ordered Hg<sub>0.25</sub>Zn<sub>0.75</sub>Te in R3m, No. 160 was studied in PBEsol, where its enthalpy of formation equals -0.32 eV/atom. Within LDA, Ca<sub>2</sub>HgF<sub>6</sub> in Immm, No. 71 (-1.2% (001) biaxial strain) is found to have a V/N of 12.8 A^3/atom. Within PBEsol, Y<sub>3</sub>PtZn<sub>2</sub> in P4/mmm, No. 123 is found to have a V/N of 21.3 A^3/atom. Within r2SCAN+D3(BJ), VHfS4 in P-6m2 (on the lattice of WHfS4) is found to have a lowest ω<sub>opt</sub>(Γ) (< 0 if imaginary) of 22.79 cm⁻¹.